LC-ωPBE-D3(BJ)/SMD//B3LYP-D4 gives the cleavage of the Si–Si bond in the Si cluster model Si(SiH3)(OH)2-SiH3 by aqueous HF2⁻ (2 extra explicit H2O, [etchant] = 1 M, associative pathway) (remark: this method missed its lab check; in ωB97M-V/SMD it lies below a neighboring minimum, so is no barrier from that side) a G(TS3, 3 H transfers) − ΣG(isolated reactants) at 25 °C of 50.6 kJ/mol. r2SCAN-D4/SMD//B3LYP-D4 gives the splitting of the SiF2-Si bond by NH2O⁻ at a (100)-type edge atom of a water-solvated ten-atom silicon cage with dangling bonds saturated by hydrogen (3 extra explicit H2O, [etchant] = 1 M, associative pathway) (remark: this method missed its lab check; in ωB97M-V/SMD it lies below a neighboring minimum, so is no barrier from that side) a Gibbs energy ΔG of transition state 3 (hydrogen transfer step) with respect to infinitely separated reactants at 25 °C of -32.8 kJ/mol. r2SCAN-D4/SMD//B3LYP-D4 gives the aqueous cleavage of the Si-O bond of SiF3-OSiH3 (a cluster model of SiO2) by HF (6 further explicit waters, etchant at 1 mol/L, associative path) (remark: this method missed its lab check; in ωB97M-V/SMD it lies below a neighboring minimum, so is no barrier from that side) a Gibbs energy ΔG of transition state 3 (hydrogen transfer step) with respect to infinitely separated reactants at 25 °C of -15.0 kJ/mol. r2SCAN-D4/SMD//B3LYP-D4 predicts that Si–N bond cleavage by H3PO4 together with H3O⁺ in the silicon nitride cluster model Si(OH)F2-NHSiH3 in aqueous solution (associative route in 1 M pre-associated etchant with 3 extra explicit solvent waters) (remark: this method missed its lab check; no saddle was found, so a constrained structure stands in for it) has a ΔG‡ for Si-N bond cleavage via TS3 measured from the separated reactants at 25 °C of 15.9 kJ/mol. ωB97M-V/C-PCM//B3LYP-D4 predicts that the reaction of the SiCN model cluster Si(CH3)(OH)2-NHSiH3 with HF2⁻ and NH4⁺ in water that breaks the Si–N bond (associative route in 1 M pre-associated etchant with 3 extra explicit solvent waters) (remark: this method missed its lab check; in ωB97M-V/SMD it lies below a neighboring minimum, so is no barrier from that side) has a ΔG‡ for Si-N bond cleavage via TS3 measured from the separated reactants at 25 °C of 13.8 kJ/mol. LC-ωPBE-D3(BJ)/SMD//B3LYP-D4 gives the aqueous cleavage of the Si-O bond of Si(OSi(OH)3)F2-OSi(OH)3 (a cluster model of SiO2) by water (helped by H3PO4) (3 extra explicit H2O, [etchant] = 1 M, associative pathway) (remark: this method missed its lab check; in ωB97M-V/SMD it lies below a neighboring minimum, so is no barrier from that side) a Gibbs energy ΔG of transition state 3 (hydrogen transfer step) with respect to infinitely separated reactants at 25 °C of 29.1 kJ/mol. ωB97M-V/SMD//B3LYP-D4 gives the splitting of the Si–N linkage of Si(NH2)(OH)2-NHSiH3 (a molecular model of silicon nitride) by a pair of HF molecules in aqueous media (associative route in 1 M pre-associated etchant with 3 extra explicit solvent waters) (remark: this method missed its lab check; no saddle was found, so a constrained structure stands in for it) a ΔG‡ for Si-N bond cleavage via TS3 measured from the separated reactants at 25 °C of -26.8 kJ/mol. ωB97M-V/SMD//B3LYP-D4 predicts that acid hydrolysis of the Si–O bond in the SiO2 cluster model SiF3-OSiH3 by aqueous H3O⁺ (1 extra explicit H2O, 1 M etchant, associative mechanism) (remark: this method missed its lab check; in ωB97M-V/SMD it lies below a neighboring minimum, so is no barrier from that side; with so few waters the separated reactants lie too high, so the etchant seems too reactive) has a ΔG‡ for Si-O bond cleavage via TS3 measured from the separated reactants at 25 °C of 76.9 kJ/mol. r2SCAN-D4/SMD//B3LYP-D4 gives the aqueous cleavage of the Si-O bond of Si(OH)F2-OSi(OH)3 (a cluster model of SiO2) by acid hydrolysis with H3O⁺ (3 further explicit waters, etchant at 1 mol/L, associative path) (remark: this method missed its lab check; in ωB97M-V/SMD it lies below a neighboring minimum, so is no barrier from that side; probably too high, as the hydronium must stay beside the bond) a Gibbs energy ΔG of transition state 3 (hydrogen transfer step) with respect to infinitely separated reactants at 25 °C of 62.4 kJ/mol.